Simulation summary

BaCd11 in I41/amd, (210) surface
functional: r²SCAN
surface energy σ: 0.68 J m-2

AlOF(101) in Pnma, #62
functional: r²SCAN
surface energy σ: 1.06 J m-2

Ag3BiTe4(100) in P2/m, #10
functional: r2SCAN+rVV10
remark: perhaps lowered by a distortion
surface energy σ: 0.38 J m-2

Cu2PdTe6 in P21/c, (10-2) surface
functional: r2SCAN+rVV10
surface energy σ: 0.39 J m-2

Bi2O2Te in I4/mmm, (001) surface
functional: r²SCAN
remark: may be polar
surface energy σ: 0.99 J m-2

MoRh16Pt7(20-3) in Cm, #8
functional: r²SCAN
surface energy σ: 2.54 J m-2

La3Pd4(02-21) in R-3, #148
functional: r2SCAN+rVV10
surface energy σ: 1.26 J m-2

η2-CuAl(40-1)
functional: GGA-PBEsol
surface energy σ: 1.54 J m-2

Ce3Bi2S(10-11) in P-3m1, #164
functional: r²SCAN
surface energy σ: 0.81 J m-2

Mn2NbS6(20-1) in C2/m, #12
functional: r²SCAN
surface energy σ: 0.04 J m-2

α-ThSi2-type LaGe2(107)
functional: r²SCAN
surface energy σ: 0.65 J m-2

MgIn2S4(210) in P4_122, #91
functional: r²SCAN
surface energy σ: 0.58 J m-2

La2Rh4In3(150) in Cmce, #64
functional: r²SCAN
surface energy σ: 1.22 J m-2

HfZr(10-11) in P-6m2, #187
functional: LDA
surface energy σ: 1.90 J m-2

In3AsS3(001) in Cm, #8
functional: r²SCAN
remark: may be polar
surface energy σ: 0.61 J m-2

ScMgAl in P63/mmc, (11-20) surface
functional: r²SCAN
surface energy σ: 1.26 J m-2

Ni3RhGe4(101) in Pm, #6, nonmagnetic calculation
functional: r²SCAN
surface energy σ: 1.53 J m-2

BaCu2Te2 in Pnma, (101) surface
functional: r2SCAN+rVV10
surface energy σ: 0.63 J m-2

Hg8Cd3TiTe12(010) in P1, #1
functional: r2SCAN+rVV10
surface energy σ: 0.29 J m-2

LaCo4B(11-21) in P6/mmm, #191
functional: r²SCAN
surface energy σ: 1.79 J m-2

C6ON4(10-1) in P2_1/c, #14
functional: r2SCAN+rVV10
surface energy σ: 0.18 J m-2

BaZnO2(0001) in P3_121, #152
functional: r²SCAN
surface energy σ: 0.92 J m-2

MgSc2O4(100) in Fd-3m, #227
functional: r2SCAN+U+rVV10
surface energy σ: 1.46 J m-2

BiTa3O9(10-1) in P2_1/m, #11
functional: r²SCAN
surface energy σ: 0.81 J m-2

Nd2Be2GeO7 in P-421m, (201) surface
functional: r²SCAN
surface energy σ: 1.24 J m-2

Heusler Ni2ZrIn(211), nonmagnetic calculation
functional: r²SCAN
surface energy σ: 1.87 J m-2

CuV2O6(010) in P-1, #2
functional: r2SCAN+U
remark: perhaps lowered by a distortion
surface energy σ: 0.59 J m-2

SbTe2(113) in C2/m, #12
functional: r2SCAN+rVV10
surface energy σ: 0.33 J m-2

Mg2InPN4 in Pmn21, (230) surface
functional: r²SCAN
surface energy σ: 1.60 J m-2

SrLaGa3O7(131) in Cmm2, #35
functional: r²SCAN
surface energy σ: 1.13 J m-2

Ba2SiS4(101) in P2_1/m, #11
functional: r2SCAN+rVV10
surface energy σ: 0.50 J m-2

CsCl-type LaTl in Pm-3m, (111) surface
functional: r2SCAN+rVV10
surface energy σ: 1.00 J m-2